Calculated properties

| Compound | Space group | Case | Functional | Result |
|---|---|---|---|---|
| C₆H₁₈AlCl₃N₂ | Pnma | uniaxially strained by +2% along [100], zero transverse strain | r2SCAN+D3(BJ) | strain energy 0.135 meV/atom; longitudinal stress in uniaxial tension (+) or compression (−) 0.187 GPa |
| WAs | Cmcm, No. 63 | biaxially strained by +1.5% in the (001) plane | TM | DOS near E<sub>F</sub> (about ±0.4 eV) 0.547 states/eV per atom |
| B<sub>3</sub>N<sub>2</sub>As | R32, No. 155 | - | DFT-HSE06 | calculated band gap E<sub>g</sub> 1.91 eV |
| Hf<sub>2</sub>FeIr<sub>2</sub>CoGa<sub>2</sub> | P-4m2, No. 115 | - | DFT-HSE06 | cell volume per atom 14.8 Å³/atom |
| FeCo2Sn | P4/mmm | - | DFT-PBEsol | E<sub>form</sub> 0.03 eV per atom |
| Co<sub>4</sub>Pt<sub>5</sub>Ni | P2/m, No. 10 | - | EAM (force field) | polycrystalline shear modulus in the Voigt-Reuss-Hill approximation 64.19 GPa; Young's modulus (Voigt–Reuss–Hill average) 176.2 GPa; Poisson's ratio (Hill) 0.373; longitudinal wave speed c<sub>L</sub> in a polycrystal 4.388 km s⁻¹; polycrystalline transverse sound velocity 1.976 km s⁻¹; Θ<sub>D</sub> (elastic) 283.5 K |
| B<sub>2</sub>PAs | R3m, No. 160 | biaxially strained by +2.4% in the (10-10) plane | DFT-PBEsol | cell volume per atom 13.1 Å³/atom |
| TlCu<sub>3</sub>Se<sub>2</sub> | C2/m, No. 12 | biaxially strained by +3% in the (001) plane | DFT-HSE06 | calculated band gap E<sub>g</sub> 1.13 eV |